Simulation summary

barium magnesium manganese oxide (BaMg30MnO32) (P4/mmm); r2SCAN+U; volume 9.8 Å³ per atom
calcium aluminum molybdenum oxide (Ca2AlMoO5) (Cc); r2SCAN+U; volume 12.9 Å³ per atom
cesium sodium neptunium oxide (Cs4NaNp3O12) (Immm); DFT-r2SCAN; volume 17.5 Å³ per atom
Ta-Pt-Cu compound TaPt9Cu2 (P4/mmm); DFT-r2SCAN; volume 14.8 Å³ per atom
lanthanum bismuth bromide (La7BiBr12) (R-3m); r2SCAN+rVV10; volume 30.1 Å³ per atom
bismuth copper hafnium sulfide (Bi2CuHfS5) (Cmc21); r2SCAN+rVV10; volume 21.5 Å³ per atom
Sc4CSe2 (Cmmm); DFT-r2SCAN; volume 20.7 Å³ per atom
CsBa(BH4)3 (P21212); DFT-r2SCAN; volume 12.5 Å³ per atom